With GGA-PBEsol, we obtain for MgAsSe2Br (space group C2/m) a bulk modulus B0 of 29 GPa. With r2SCAN+SOC, we obtain for TaNbSi (space group I4/mmm) an average volume per atom of 16.7 A^3/atom. With PET-MAD-S 1.6 (machine-learned potential), we obtain for Zn5S3Te2 (space group I-4m2) a bulk modulus B0 of 62 GPa. Calculations on Nb6C2ON3 (space group Cm) (-2.4% biaxial strain in the (001) plane) with r2SCAN meta-GGA (remark: without LO-TO splitting) yield a top zone-centre optical mode of 752 1/cm.